{"compound": "TaCl5 adsorbed on Si-CH3-terminated a-SiO2 (4.1 Si-CH3 nm⁻²)", "system": "adsorbed as the whole molecule, 0.69 per square nanometre", "method": "RPBE-D3//r²SCAN+rVV10", "remark": "not checked against measurements; one small patch, and a learned potential made the glass", "adsorbate binding energy Eb (more negative = stronger binding) [eV]": -0.43}
{"compound": "N,N'-diisopropylacetamidine adsorbed on hydroxylated α-Al2O3(0001), with 15.3 bridging OH per nm²", "system": "adsorbed as the whole molecule, 0.73 per square nanometre", "method": "r²SCAN+rVV10", "remark": "not checked against measurements", "adsorbate binding energy Eb (more negative = stronger binding) [eV]": -0.91}
{"compound": "CF2 on mono-Cl-terminated Si(100)-(2×1), both dimer atoms carrying one Cl each", "system": "adsorbed as the whole molecule, 0.85 per square nanometre", "method": "RPA@PBEsol//r²SCAN+rVV10", "remark": "not checked against measurements; at best metastable, as a reacted form is lower in r2SCAN+rVV10", "adsorbate binding energy Eb (more negative = stronger binding) [eV]": -0.08}
{"compound": "MeSO3H adsorbed on amorphous HfO2 with 6.7 OH per nm²", "system": "adsorbed as the whole molecule, 0.84 per square nanometre", "method": "rev-vdW-DF2//r²SCAN+rVV10", "remark": "not checked against measurements; one small patch, and a learned potential made the glass; at best metastable, as a reacted form is lower in r2SCAN+rVV10", "adsorbate binding energy Eb (more negative = stronger binding) [eV]": -1.06}